Simulation summary

We ran r²SCAN on Zr5Ga2Ge [I4/mcm] and found that its average QTAIM charge of Zr is 1.04 e, its average QTAIM charge of Ga is -1.62 e and its average QTAIM charge of Ge is -1.97 e.

We ran r2SCAN+rVV10 on La8As3Se4S [R-3m] and found that its cell volume per atom is 28.3 Å3/atom.

We ran r²SCAN on WNi2Ru [P4/mmm] and found that its interband contribution to ε2 at 0.5 eV is 71, its interband contribution to ε2 at 0.75 eV is 54, its interband contribution to ε2 at 1 eV is 57, its interband contribution to ε2 at 1.25 eV is 71, its interband contribution to ε2 at 1.5 eV is 55 and its interband contribution to ε2 at 2 eV is 44.

When CaAu3Si [P4/nmm] is calculated with r²SCAN, the σ_abs/V for a small spherical nanoparticle in water at λ = 400–700 nm is 26 μm²/μm³ and the σ_abs/V for a small spherical nanoparticle in water at λ = 700–1350 nm is 6.0 μm²/μm³.

When Sr2InGaS5 [Cmc2_1] is calculated with HSE06, the calculated min. direct gap is 2.93 eV and the calculated E_gap with SO coupling is 2.83 eV.

We ran r²SCAN on Ni3FeSe4 [P-43m] and found that its magnetic moment per atom is 0.01 μ_B/atom.

We ran r2SCAN+rVV10 on YHgTe2 [P-1] and found that its average QTAIM charge of Y is 1.86 e, its average QTAIM charge of Hg is 0.17 e and its average QTAIM charge of Te is -1.01 e.

When pyrochlore In2Ir2O7 is calculated with r²SCAN, the d ln M/d ln V is 0.04 and the incompressibility K is 217 GPa.

We ran r2SCAN+rVV10 on Cs3RbK2I6 [C2/m] and found that its formation energy from the elements is -1.72 eV per atom.

When LaRuPdGe2 [I-4m2] is calculated with r²SCAN, the interband contribution to ε2 at 3 eV is 12 and the interband contribution to ε2 at 5 eV is 9.8.

We ran r²SCAN on NiAgAu2 [P4/mmm] and found that its optical reflectivity R at 450 nm is 57 %, its optical reflectivity R at 550 nm is 63 %, its optical reflectivity R at 633 nm is 65 % and its optical reflectivity R at 650 nm is 65 %.

When CaY3Ir [P2_1/m] is calculated with r²SCAN, the resistivity × MFP, worst axis is 50.8 ×10⁻¹⁶ Ω m² and the transport spin polarization is 14 %.

When Sc4BCl6 [Pbam] is calculated with r²SCAN, the unscreened Drude ħω_p is 1.53 eV, the unscreened plasma energy (minimum over polarisation directions) is 0.64 eV, the lowest-energy plasmon is 1.13 eV, the width of the transparent window on the high-energy side of the plasmon is 0.40 eV, the solar absorptivity of the opaque material is 78 % and the visible light transmittance of a 10 nm film is 64 %.

We ran r²SCAN on Pt4GaAl [Cmcm] and found that its Fermi-level density of states g(EF) in the presence of SOC is 0.38 per eV per atom.

We ran r2SCAN+rVV10 on neodymium ditelluride [P4/nmm] and found that its shear modulus μ is 28.1 GPa, its E-modulus is 73.3 GPa, its Poisson's ratio is 0.30, its crystal density is 7.22 g/cm³, its incompressibility K is 61.9 GPa and its universal anisotropy index A^U is 0.35.

When LaNi3Ga2 [P6/mmm] is calculated with r²SCAN, the interband contribution to ε2 at 3 eV is 12 and the interband contribution to ε2 at 5 eV is 9.7.